We ran BEEF-vdW on C$_{10}$H$_{12}$As$_2$O$_4$ (P$\bar{1}$) and found that its E$_{form}$ is -0.24 eV per atom.

We ran r2SCAN on Sr$_2$AuSbO$_6$ (C2/m) and found that its E$_{form}$ is -2.04 eV per atom.

When TiRhCoCd (I$\bar{4}$m2) (at the lattice parameters of TiRhCoIn) is calculated with HSE06, the average DOS within approximately ±0.4 eV of the Fermi level is 0.203 states/eV per atom.

When MnPd (P4/mmm) (external pressure of 6 GPa) is calculated with PBEsol+SOC (remark: not the ground state), the maximum site-projected spin moment is 3.776 μ_B and the maximum magnitude of the site-projected orbital moment is 0.028 μ_B. Measurements on MnPd (CuAuI type, P4/mmm) at ambient pressure find an ordered moment of 4.4 μB (for Mn, 298 K, neutron diffraction).